Calculated properties

HSE06-D3(BJ) on r2SCAN+rVV10 geometries run on parallel bilayer of MoSi2N4 in AbBcBbA AbBcBbA stacking, stacking notation starts at the bottom, capitals mark anions (remark: not checked against measurements; sensitive to the layer spacing, which this method didn't relax) finished: energy relative to AbBcBbA BcCaCcB stacking = 88.14 meV per unit cell